beta-Ga2O3, substitutional Tc impurity at the Ga site, charge +2, spin 1, on the Ga site with 6 O at a mean 2.00 Å, about C1 symmetry, nucleus: Ga with 6 O at 1.91 to 2.16 Å, 3.13 Å from the atom with the most spin by PBEsol on HSE06 geometries → quadrupole coupling eQVzz/h of ⁶⁹Ga 19.8 MHz, net spin on the atom (in its Voronoi cell) 0.015 electrons
hexagonal Re (space group P63/mmc), unsupported 0.48-nm-thick nanosheet with (10-10) faces, made, thickness 4 atomic layers, two Re-terminated surfaces, each cut 0.80 Å above the underlying layer, T = 300 K, I ∥ [0001] by PBEsol on rescaled r²SCAN geometries (remark: not checked against measurements) → ballistic conductance per width (Fermi level shifted by -0.2 eV) 8.39 G₀/nm, ballistic conductance per width (Fermi level shifted by -0.1 eV) 7.74 G₀/nm, ballistic conductance per width (Fermi level shifted by +0.1 eV) 7.36 G₀/nm, ballistic conductance per width (Fermi level shifted by +0.2 eV) 8.13 G₀/nm